1. trigonal Ga2Al4P3As3 in P3m1: DFT-HSE06 calculated E_gap 2.0 eV
2. monoclinic Cs4CuAuAs2 in C2/m: DFT-PBEsol ΔH_f -0.4 eV atom⁻¹